According to PET-OMAD-S (machine-learned potential), ordered Ga0.75Al0.25As0.25P0.5Sb0.25 (space group Cm) has a mixing enthalpy with respect to R3m Ga3AlAs3Sb and R3m Ga3AlP3Sb of 1.393 meV per atom.